Simulation summary

monoclinic HfO2 (P21/c), interstitial Ti, charge +3, spin 1/2, about C1 symmetry, nucleus: Hf with 7 O at 2.02 to 2.27 Å and 1 Ti at 2.69 Å, 2.69 Å from the atom with the most spin by r²SCAN on HSE06 geometries -> site spin magnetisation (Voronoi-cell integration) 0.045 electrons
diamond cubic Si (Fd-3m), Ir on Si's site, charge 0, spin 1/2, about C3v symmetry, nucleus: Si with 4 Si at 2.35 to 2.36 Å, 6.01 Å from the atom with the most spin, mean of 3 alike by DD-PBE0 on HSE06 geometries -> site spin magnetisation (Voronoi-cell integration) 0.018 electrons
3C-silicon carbide (F-43m), carbon–silicon divacancy (V_C–V_Si), 3C polytype, charge 0, spin 1, about C3v symmetry, nucleus: Si with 4 C at 1.83 to 1.91 Å, 1.83 Å from the atom with the most spin, mean of 6 alike by HSE06 -> site spin magnetisation (Voronoi-cell integration) 0.010 electrons, s-projected spin magnetization within the atom's PAW sphere -0.002 electrons, spin-up minus spin-down p occupation in the atom's PAW sphere -0.004 electrons, d-projected spin magnetization within the atom's PAW sphere 0.009 electrons
beta-silicon nitride, iron at the silicon position, charge -1, spin 5/2, about Cs symmetry, nucleus: Si with 4 N at 1.68 to 1.75 Å, 3.05 Å from the atom with the most spin, mean of 2 alike by r²SCAN on HSE06 geometries -> site spin magnetisation (Voronoi-cell integration) 0.016 electrons